Computed values

Task: estimate the DFT (PBEsol) result for a (100) slab of MgHf2In3 (Cmmm) (8.3 Å thick film).
Answer: γ_surf 1.53 J m⁻²

Q: What does DFT (r2SCAN) give for a neutral indium antisite on the titanium site (In(Ti)) (6-fold site) in Ti3InN2 (P6_3/mmc) (48 atoms/cell)?
A: The density of states N(E) averaged over approximately EF ± 0.4 eV is 0.525 states/eV per atom.

Q: What does r2SCAN+D3(BJ)-ATM give for a neutral Rb interstitial in Rb3PoH (R-3m) (35-atom cell, from the pure elements) (remark: doubtful: it includes the strain energy of another functional's geometry)?
A: The formation energy E_f is 2.33 eV.

Q: What does DFT (r2SCAN) give for a neutral lithium antisite on the cobalt site (Li(Co)) in LiCo2O4 spinel (28 atoms/cell)?
A: The average outward displacement of the defect's nearest neighbors is 0.139 angstrom and the largest host-atom relaxation distance is 0.209 angstrom.

Task: estimate the optB88-vdW result for Nb4VTl (Amm2).
Answer: calculated Eg 0.00 eV

Task: estimate the DFT (r2SCAN) result for Ru3PtAl4 (R-3m).
Answer: volume per atom 13.4 Å³/atom

Q: What does DFT (PBEsol) give for Au substituting for Pd in PdF4 (I41md) (1 in 8)?
A: The substitution energy is 1.84 eV.

Q: What does rVV10 give for a neutral native selenium interstitial (Se(i)) in HfZr3S4Se4 (P1) (24-atom cell, chemical potentials of the pure elements) (remark: doubtful: it relaxed to a cell whose proportions differ from the given one's by over 8%)?
A: The formation energy E_f is 1.72 eV.

Task: estimate the DFT (r2SCAN) result for a (010) slab of ZnSn4 (Ccce) (11.8 Å thick film) (remark: doubtful).
Answer: density of states N(E) averaged over approximately EF ± 0.2 eV 0.390 states/eV per atom

Task: estimate the DFT (PBEsol) result for a neutral vacant strontium site (Va(Sr)) (next to 7 Cu and 6 Sr) in Sr4Cu3Ga (Pmm2) (32 atoms/cell).
Answer: density of states N(E) averaged over approximately EF ± 0.4 eV 0.655 states/eV per atom

Task: estimate the hybrid DFT (HSE06) result for a lutetium substitutional on vanadium (Lu(V)) in VPt3 (Pm-3m) (1 of 8 replaced).
Answer: density of states N(E) averaged over approximately EF ± 0.4 eV 0.443 states/eV per atom, DOS spin polarization near EF 35.33 % and maximum spin magnetic moment on a single atom 1.945 μ_B

Q: What does hybrid DFT (HSE06) give for Ti9MnGe7 (P-31m) (distant pair)?
A: The density of states N(E) averaged over approximately EF ± 0.4 eV is 0.435 states/eV per atom, the DOS spin polarization near EF is -4.20 %, the M_tot per cell is 5.33 μ_B and the maximum spin magnetic moment on a single atom is 3.861 μ_B.

Q: What does DSH give for a bismuth substitutional on selenium (Bi(Se)) (site 1 of 4) in Zn3Al2Se6 (R3) (1 of 24 replaced)?
A: The M_tot per cell is 1 μ_B and the maximum spin magnetic moment on a single atom is 0.317 μ_B.

Q: What does optPBE-vdW give for a (100) slab of VPd5 (Cmmm) (3.8 Å thick film)?
A: The density of states N(E) averaged over approximately EF ± 0.2 eV is 1.070 states/eV per atom, the DOS spin polarization near EF is 50.99 % and the maximum spin magnetic moment on a single atom is 0.931 μ_B.

Task: estimate the HSE03 result for TaNb2CN2 (P-6m2).
Answer: density of states N(E) averaged over approximately EF ± 0.4 eV 0.291 states/eV per atom

Task: estimate the DFT (r2SCAN) result for KTaO3 (P4mm).
Answer: calculated Eg 2.59 eV
In experiments on KTaO3 (Pm-3m), the band gap is 3.6 eV (n-type).